DFT results

[r²SCAN] CoTmGe (space group Pnma): K0 = 103 GPa
[r²SCAN] Ni₃Ca₂O₈ (space group C2/m): particle elongation (Gibbs–Wulff construction) = 1.2, flatness of the minimum-surface-energy crystal shape = 1.05, area fraction of the dominant facet family in the Wulff shape = 43 %, Wulff-averaged surface energy = 1.23 J/m^2, E_f of a 5 nm nanoparticle = -1.586 eV/atom, sphericity (Wulff construction) = 0.91
[r²SCAN] Cu₄ZrGdSi₄ (space group P4/mmm), H at an interstitial site (Hᵢ): binding energy Eb of one inserted H atom = -0.91 eV, relaxation volume of one H interstitial = 2.0 Å^3, change in the cell's net magnetic moment due to a single hydrogen interstitial = 0.00 μB
[r²SCAN+rVV10] CrMgO₄ (space group Cmcm): modulus of rigidity = 50 GPa, Young's modulus E = 122 GPa
[r²SCAN] Rh₇W (space group C2/m): modulus of rigidity = 153 GPa, Young's modulus E = 391 GPa
[r²SCAN] MgPtIn (space group F-43m): K0 = 93 GPa
[r²SCAN] Mn4SbAs3 (space group P-6m2): ΔEf = -0.37 eV/atom
[DD-RSH-CAM with spin-orbit coupling] Zn5Al2S8 (space group C2): theoretical energy gap = 4.26 eV